| crystal | symmetry | method | result |
|---|---|---|---|
| SrHf(AsO4)2 | C2/m, monoclinic | r2SCAN+SOC | VB spin splitting 0.00 meV; valence-band spin-splitting strength α_v 0.00 eV Å; CB spin splitting 0.00 meV; conduction-band spin-splitting coefficient α 0.00 eV Å |
| C16H17BrO4 | P2_1, monoclinic | r2SCAN+SOC | VB spin splitting 3 meV; CB spin splitting 0.00 meV |
| C15H11N3O4S | P21 | r2SCAN+SOC | VB spin splitting 0.00 meV; CB spin splitting 0.00 meV |
| LaY15O24 | C2, monoclinic | r2SCAN+SOC | VB spin splitting 10 meV; CB spin splitting 0.00 meV |